{"formula": "gaseous B(SH)2", "case": "name: bis(sulfanyl)boron", "xc": "ωB97M-V//ωB97X-D3(BJ)", "B 2p share of the extra electron's orbital in the relaxed anion [%]": 46, "B 2s share of the extra electron's orbital in the relaxed anion [%]": 25, "H 1s share of the extra electron's orbital in the relaxed anion [%]": 16, "share of the extra electron's orbital in the relaxed anion that lies outside the free atoms' occupied shells [%]": 9, "root-mean-square radius of the extra electron's orbital in the relaxed anion [Å]": 1.9}